At the DFT-PBEsol level, YSc2InN4 (I-4m2) (-2% strain applied along the [001] axis) shows a mean strain normal to the load axis of 0.539 %.
According to DFT-PBE, RbLuSe2 (R-3m) (-3% strain applied along the [0001] axis) has a mean strain normal to the load axis of 0.730 %.
According to DFT (LDA), ilmenite-type magnesium metagermanate (+1.5% strain applied along the [11-20] axis) has a mean strain normal to the load axis of -0.398 %.
According to PBE+D3(BJ), ordered InSe0.75S0.25 (P3m1) (-0.5% strain applied along the [1-100] axis) has a mean strain normal to the load axis of 0.134 %.
At the DFT-r2SCAN level, Li5NCl2 (R-3m) (-0.75% strain applied along the [1-100] axis) shows a mean strain normal to the load axis of 0.150 %.
At the DFT-PBEsol level, CoPd (R-3m) (-1% uniaxial strain along [0001]) shows a mean strain normal to the load axis of 0.245 %.
At the DFT-PBEsol level, TaNbCN (P3m1) (+0.75% uniaxial strain along [0001]) shows a mean strain normal to the load axis of -0.326 %.
According to DFT-PBE, ordered Hf0.75Ti0.25W2 (R3m) (-1.6% strain applied along the [0001] axis) has a mean strain normal to the load axis of 0.492 %.
According to DFT-PBEsol, CZTS (Cu2ZnSnS4) (I-4) (-1.5% strain applied along the [001] axis) has a mean strain normal to the load axis of 0.595 %.
According to DFT-r2SCAN, SnHfO4 (P-421m) (+1.5% uniaxial strain along [110]) has a mean strain normal to the load axis of -0.214 %.
According to PBE+D3(BJ), SnNCl (P3m1) (-1% strain applied along the [1-100] axis) has a mean strain normal to the load axis of 0.430 %.
According to DFT-r2SCAN, Li2MgZrO4 (I-4m2) (+1.6% strain applied along the [001] axis) has a mean strain normal to the load axis of -0.262 %.
According to DFT-r2SCAN, Ti3V2N5 (R-3m) (+1% strain applied along the [0001] axis) has a mean strain normal to the load axis of -0.255 %.
According to DFT-r2SCAN, Si2C3 (I-4m2) (+1.2% strain applied along the [001] axis) has a mean strain normal to the load axis of -0.268 %.
According to DFT-PBEsol, ordered Mg0.5Cd0.5Te (P-4m2) (+2.4% strain applied along the [001] axis) has a mean strain normal to the load axis of -0.943 %.
According to DFT-PBE, VNb2TaC4 (R3m) (+1.5% strain applied along the [0001] axis) has a mean strain normal to the load axis of -0.372 %.
According to PBE+D3(BJ), TaWSe4 (P-6m2) (-1.5% strain applied along the [11-20] axis) has a mean strain normal to the load axis of 0.370 %.
According to DFT-PBEsol, CsSbP2O8 (P-3) (+0.8% uniaxial strain along [0001]) has a mean strain normal to the load axis of -0.145 %.
According to PBE+D3(BJ), ordered GaTe0.125Se0.875 (P3m1) (+1% strain applied along the [11-20] axis) has a mean strain normal to the load axis of -0.230 %.
According to DFT-PBEsol, MgCu2SnTe4 (I-4) (-1% strain applied along the [001] axis) has a mean strain normal to the load axis of 0.395 %.
According to DFT-PBE, BaMnPBi (I4/mmm) (-1.5% strain applied along the [001] axis) (remark: not the ground state) has a mean strain normal to the load axis of 0.339 %.
At the DFT-r2SCAN level, Ta4WN5 (P-6m2) (+2% uniaxial strain along [0001]) shows a mean strain normal to the load axis of -0.448 %.
According to DFT-PBEsol, Pb2HfTiO6 (P4mm) (+1% uniaxial strain along [001]) has a mean strain normal to the load axis of -0.245 %.
At the DFT (LDA) level, ordered HgS0.5Te0.5 (R3m) (-0.75% strain applied along the [11-20] axis) shows a mean strain normal to the load axis of 0.273 %.